According to r2SCAN, tetragonal Ga1 Rh1 Ru1 Ta1 (I-4m2) has a theoretical band gap E<sub>g</sub> of 0.0 eV.

According to r2SCAN+rVV10 shifted to the HSE06 gap, trigonal Ag2 Ba1 Te2 (P-3m1) has an ordinary-ray index of refraction at a wavelength of 589 nm of 3.32 and a real part of the refractive index for E ∥ c at 589 nm of 3.24.

According to r2SCAN, Hf2CoGe2 (C2/m) has a Hf 5d projected DOS at the Fermi level (states/eV per Hf atom) of 0.67, a Co 3d projected DOS at the Fermi level (states/eV per Co atom) of 1.01, a Ge 4s projected DOS at the Fermi level (states/eV per Ge atom) of 0.013 and a Ge 4p projected DOS at the Fermi level (states/eV per Ge atom) of 0.15.

According to r2SCAN, tetragonal Al4 Si3 Sr2 Zn1 (P-4m2) has a Zn quadrupolar coupling constant C<sub>Q</sub> (absolute value) of 16.1 MHz and a frequency of the uppermost Zn NQR line of 4.83 MHz.